* Sc7RhCl12 [R-3]: r2SCAN volume per atom 23.6 A^3/atom